Computed values

| crystal | symmetry | theory | optical reflectivity R at 450 nm [%] | optical reflectivity R at 550 nm [%] | optical reflectivity R at 633 nm [%] | optical reflectivity R at 650 nm [%] |
|---|---|---|---|---|---|---|
| Sr₂CaAg₉ | R-3m | r²SCAN | 70 | 78 | 81 | 82 |
| AgGa₆Sn | P-1 | r²SCAN | 82 | 81 | 79 | 79 |
| Y₂Ir₃Al | R-3m | r²SCAN | 54 | 52 | 51 | 52 |
| Sc₄IrPd₂Ag | R-3m | r²SCAN | 28 | 50 | 51 | 52 |
| NdCdGa | P-62m | r²SCAN | 58 | 59 | 55 | 54 |
| SrLaMg2 | P4/mmm | r²SCAN | 46 | 61 | 53 | 52 |
| base-centered orthorhombic (BCO) TiNi | - | r²SCAN | 53 | 52 | 54 | 55 |
| Tl₂Cu₂SeS₃ | C2 | r²SCAN | 24 | 30 | 34 | 35 |
| CaScMg2 | P4/mmm | r²SCAN | 54 | 53 | 50 | 50 |
| Y2Rh6Si | Fm-3m | r²SCAN | 57 | 62 | 57 | 55 |
| SnAs₂ | Pa-3 | r2SCAN+rVV10 | 53 | 52 | 52 | 53 |
| Ba₄PdAu₂ | C2/m | r²SCAN | 24 | 53 | 55 | 56 |
| SrPb₂Sb₂ | R-3m | r2SCAN+rVV10 | 58 | 51 | 49 | 49 |
| Zr₂Ti₃Ir | R-3m | r²SCAN | 53 | 59 | 58 | 58 |
| Mg₃ZnGa₃Ge₂ | P-62m | r²SCAN | 74 | 62 | 63 | 64 |
| V₄Rh₄Ir₅ | I4/m | r²SCAN | 69 | 69 | 69 | 69 |
| Ce₂SnH₂ | I4/mmm | r²SCAN | 49 | 47 | 45 | 46 |
| MnRuRhSn | F-43m | r²SCAN | 50 | 47 | 47 | 47 |
| SrMgPd2Ge2 | P-3m1 | r²SCAN | 26 | 66 | 67 | 67 |
| BaAu₃Ge | P4/nmm | r²SCAN | 49 | 51 | 53 | 54 |
| TmCuAs2 | P4/nmm | r²SCAN | 38 | 45 | 49 | 49 |
| Nb12CuSn3 | Pmmm | r²SCAN | 55 | 57 | 62 | 62 |
| LaCo₂B₂ | I4/mmm | r²SCAN | 42 | 48 | 50 | 51 |
| Sc₂Au | P-62m | r²SCAN | 44 | 39 | 50 | 53 |
| Mg8Ag6Sn | R-3 | r²SCAN | 66 | 65 | 68 | 68 |
| Mg₂Au₂Sn | P4/mbm | r²SCAN | 77 | 77 | 75 | 76 |
| VRuAu | P4/nmm | r²SCAN | 63 | 64 | 62 | 62 |
| Ta₄ZnAlC₂ | P-6m2 | r²SCAN | 42 | 44 | 52 | 54 |
| La4YAu5 | P4/mmm | r²SCAN | 46 | 67 | 56 | 56 |
| Sc6OsZn5 | Cmmm | r²SCAN | 49 | 48 | 46 | 46 |
| Sr₂NiCu₃Sn₄ | P-4m2 | r²SCAN | 44 | 44 | 60 | 62 |
| V₂Ni₉Ga | P4/mmm | r²SCAN | 67 | 68 | 70 | 70 |